Computed values

Q: What does r2SCAN+rVV10 give for AuBi2Se2 (P21/m, monoclinic)?
A: The bulk modulus is 39 GPa.

Task: estimate the r²SCAN result for HfLa2N2Se2 (I4/mmm, tetragonal).
Answer: bulk modulus 103 GPa

Q: What does r2SCAN+rVV10 give for Sr2Bi3 (Immm)?
A: The bulk modulus is 40 GPa.

Q: What does r²SCAN give for AlCCrV (P-3m1, trigonal)?
A: The bulk modulus is 162 GPa.
In experiments on AlCCrV (MAX 211, P63/mmc), the bulk modulus is 219 GPa (anvil cell compression).